We ran optB88-vdW//rev-vdW-DF2 on CCCC* dissociation to 2 C2* on the Co/Si termination of CoSi(100) (remark: the same calculation in rev-vdW-DF2 missed its lab check) and found that its activation barrier from the adsorbed reactant is 1.14 eV.
When the reaction Ru(chd)(CO)3* → Ru(chd)(CO)2* + CO* on Ru(0001) precovered with 3.8 NH per nm² (1.59 nm² cell, chd: 1,3-cyclohexadiene) is calculated with optB88-vdW//rev-vdW-DF2 (remark: the same calculation in rev-vdW-DF2 missed its lab check on clean surfaces' barriers), the activation barrier from the adsorbed reactant is 0.05 eV, the energy of the transition state relative to the gas-phase reactant is -2.95 eV and the energy of the transition state less that on the clean surface, both relative to the gas is 0.39 eV.
When the reaction cyclo[C(CCH)CHCHCHCH]* → cyclo[C(C)CHCHCHCH]* + CH* on Mo(110) is calculated with r2SCAN+rVV10//rev-vdW-DF2 (remark: the same calculation in rev-vdW-DF2 missed its lab check), the activation barrier from the adsorbed reactant is 1.12 eV.
When *SiFI3 → *SiFI2 + *I on CoSi2(111) (Si-terminated) is calculated with r2SCAN+rVV10//rev-vdW-DF2 (remark: the same calculation in rev-vdW-DF2 missed its lab check), the activation barrier from the adsorbed reactant is 0.63 eV and the energy of the transition state relative to the gas-phase reactant is -0.03 eV.
We ran r2SCAN+rVV10//rev-vdW-DF2 on the CH$_{2}$N(a) → CH$_{2}$(a) + N(a) step on the C49-TiSi$_{2}$(021) slab terminated by Si (bulk cell with a < c < b) (remark: the same calculation in rev-vdW-DF2 missed its lab check) and found that its activation barrier from the adsorbed reactant is 0.91 eV.
We ran rev-vdW-DF2 on Ir(111): AlH(acac)* -> AlH* + acac* (acac: acetylacetonate) (remark: this method missed its lab check; the barrier may be far too high, as the path may not begin at the reactant's lowest pose; DFT didn't follow the whole path) and found that its activation barrier from the adsorbed reactant is 2.01 eV.
When O$_{2}$(ad) → 2 O(ad) on Rh(111) (EtCp precoverage: 1.9 nm⁻²) (cell cross-section 1.57 nm^2) is calculated with RPBE//rev-vdW-DF2, the activation barrier from the adsorbed reactant is 0.09 eV and the reverse activation barrier from the separately adsorbed products is 2.82 eV.
We ran RPBE//rev-vdW-DF2 on the reaction C2H5* → CH3* + CH2* on N-terminated ε-TaN(10-11) and found that its activation barrier from the adsorbed reactant is 1.28 eV.
We ran RPBE//rev-vdW-DF2 on the elementary step (CH3)2NNH2* → N(CH3)2* + NH2* on the Mo/N termination of β-Mo2N(001) and found that its activation barrier from the adsorbed reactant is 0.20 eV and its energy of the transition state relative to the gas-phase reactant is -0.33 eV.
We ran rev-vdW-DF2 on MoO* + * → Mo* + O* on Si-terminated Mo$_{3}$Si(110), with * a surface site (remark: this method missed its lab check; the saddle has no imaginary mode on a rigid slab) and found that its activation barrier from the adsorbed reactant is 0.93 eV.
We ran rev-vdW-DF2 on the MoSi$_{2}$(10$\bar{1}$1) surface reaction SiBr$_{3}$N(CH$_{3}$)$_{2}$* → SiBr$_{2}$N(CH$_{3}$)$_{2}$* + Br* (hexagonal crystal structure, Si-terminated slab) (remark: this method missed its lab check; the saddle is mainly another motion than the bond's breaking) and found that its activation barrier from the adsorbed reactant is 0.62 eV and its energy of the transition state relative to the gas-phase reactant is -0.11 eV.
When the reaction AlCl* → Al* + Cl* on Al/Co-terminated CoAl(110) is calculated with r2SCAN+rVV10//rev-vdW-DF2 (remark: the same calculation in rev-vdW-DF2 missed its lab check; the slab's lower magnetic state isn't used), the activation barrier from the adsorbed reactant is 1.08 eV and the energy of the transition state relative to the gas-phase reactant is -2.45 eV.
When dissociation of adsorbed cyclo[C(CH$_{2}$CH$_{3}$)(SiCl)CHCHCHCH] into cyclo[C(CH$_{2}$CH$_{3}$)(Si)CHCHCHCH]* and Cl* on Ni/Si-terminated NiSi(111) is calculated with r2SCAN+rVV10//rev-vdW-DF2 (remark: the same calculation in rev-vdW-DF2 missed its lab check; the surface itself rearranges; the barrier may be too low, as DFT didn't follow the whole path), the activation barrier from the adsorbed reactant is 0.51 eV.
We ran rev-vdW-DF2 on dissociation of adsorbed CHNH$_{2}$ into CNH$_{2}$* and H* on Si-terminated NbSi$_{2}$(10$\bar{1}$2) (remark: this method missed its lab check; the surface itself rearranges) and found that its activation barrier from the adsorbed reactant is 0.73 eV.
We ran optB88-vdW//rev-vdW-DF2 on the reaction Co(CH3N(CH3)CH2CHN(CH3)CH3)* → Co* + CH3N(CH3)CH2CHN(CH3)CH3* on Co(0001) (remark: the same calculation in rev-vdW-DF2 missed its lab check) and found that its activation barrier from the adsorbed reactant is 0.92 eV.
When the reaction Al(CH3CH(CH2)CH3)(Me-amd)* → Al(Me-amd)* + CH3CH(CH2)CH3* on Al-terminated RuAl(100) (Me-amd: N,N'-dimethylacetamidinate) is calculated with r2SCAN+rVV10//rev-vdW-DF2 (remark: the same calculation in rev-vdW-DF2 missed its lab check; the barrier may be far too high, as the path may not begin at the reactant's lowest pose), the activation barrier from the adsorbed reactant is 1.14 eV.
When CCHCC dissociation into CHC and C2 on the Si-terminated (011) surface of PtSi (lattice axes b < a < c) is calculated with optB88-vdW//rev-vdW-DF2 (remark: the same calculation in rev-vdW-DF2 missed its lab check), the activation barrier from the adsorbed reactant is 2.08 eV.
When Al(C$_{2}$H$_{5}$)$_{3}$Cl* → Al(C$_{2}$H$_{5}$)$_{2}$Cl* + C$_{2}$H$_{5}$* on Al/Rh-terminated RhAl(110) is calculated with r2SCAN+rVV10//rev-vdW-DF2 (remark: the same calculation in rev-vdW-DF2 missed its lab check), the activation barrier from the adsorbed reactant is 0.23 eV.